First-principles data

Rb2MnI4 (space group P21/m) by r2SCAN+U -> enthalpy of formation -1.4 eV/atom
monoclinic NiRhTe4 (space group No. 12) by r2SCAN+rVV10 -> enthalpy of formation -0.4 eV/atom
rhombohedral Na3AuSe2 (space group No. 167) by r²SCAN -> enthalpy of formation -1.0 eV/atom
Hg2O (space group Pccn) by r2SCAN+rVV10 -> enthalpy of formation -0.3 eV/atom
orthorhombic RbSiF5 (space group No. 33) by r²SCAN -> enthalpy of formation -3.4 eV/atom
tetragonal Zr3Ga2 (space group No. 127) by GGA-PBE -> enthalpy of formation -0.5 eV/atom
BaNiN (space group Cmcm) by r2SCAN+rVV10 -> enthalpy of formation -0.6 eV/atom
rhombohedral Tl2Ca2Se3 (space group No. 166) by GGA-PBE -> enthalpy of formation -1.3 eV/atom